Computed values

At the r²SCAN+rVV10 level, a CoSi₂(001)/t-Hf₀.₅Zr₀.₅O₂(100)/CoSi₂(001) capacitor (P42/nmc film, Si-terminated electrodes) under short-circuit boundary conditions (8 cation planes thick, ordered alloy, clamped to the polar phase's lattice, pseudocubic indices, fourfold axis in the plane along the polar phase's long axis, fluorite-type CoSi2 strained to fit the film, abrupt single-domain model) (remark: not checked against measurements) shows a second in-plane principal strain ε2 of the electrode lattice-matched to the film (tension positive) of -5.1 % and a higher principal misfit strain in the electrode fitted to the film (+ tensile, − compressive) of -1.2 %.